[r2SCAN ΔSCF on r2SCAN+rVV10 geometries] Ru(0001), with a quarter layer of O in hcp hollows (2×2), S atom (bonded to O and 2 Cl) of intact adsorbed SOCl2, coverage 0.99 per nm² (remark: not checked against measurements; at best metastable, as a reacted form is lower): work-function-corrected S 2p3/2 binding-energy shift (φ of the adsorbate-free surface added) relative to S coordinated by O and 2 Cl in the free SOCl2 molecule = -3.46 eV, initial-state part of the S 2p3/2 shift (relative to S bonded to O and 2 Cl in gaseous SOCl2, after adding the adsorbate-free surface's work function) = 0.45 eV, final-state (screening) part of the S 2p3/2 shift (relative to S bonded to O and 2 Cl in gaseous SOCl2, after adding the adsorbate-free surface's work function) = -3.91 eV
[PBEsol ΔSCF on r2SCAN+rVV10 geometries] TiN(111) slab capped by a complete layer of NH in place of the next N plane, S atom (in F4S, which has no bond to the surface; bonded to 4 F) of reacted SF6 (split into F4S (with no bond to the surface) and 2 × F (on Ti)), at a coverage of 1.08/nm² (remark: not checked against measurements; an idealized termination; other products may be lower; a charge-transfer final state, so the main line may lie higher): XPS chemical shift of S 2p3/2 vs. S bonded to 6 F in SF6(g) (adsorbate-free surface work function added) = -8.84 eV
[r2SCAN ΔSCF on r2SCAN+rVV10 geometries] p(2×2) asymmetric-dimer reconstruction of clean Ge(100), S atom (in F2S; bonded to 2 F, and to Ge of the surface) of reacted SF4 (split into F2S (on Ge) and 2 × F (on Ge)), at a coverage of 0.78/nm² (remark: not checked against measurements; other products may be lower; less sure, as electrons probably drifted into a level that the hole pulls down): EB(S 2p3/2) − EB(S 2p3/2 of S bonded to 4 F in gas-phase SF4) = -6.89 eV, screening contribution to the S 2p3/2 binding energy shift with respect to S bound to 4 F atoms in gaseous SF4 = -4.75 eV
[PBEsol ΔSCF on r2SCAN+rVV10 geometries] amorphous HfO2 with a surface OH density of 6.7 nm⁻², S atom (bonded to 2 O, and to O of the surface) of intact adsorbed SO2, at a coverage of 0.84/nm² (remark: not checked against measurements; one small patch, and a learned potential made the glass): EB(S 2p3/2) − EB(S 2p3/2 of S bonded to 2 O in gas-phase SO2) = -3.57 eV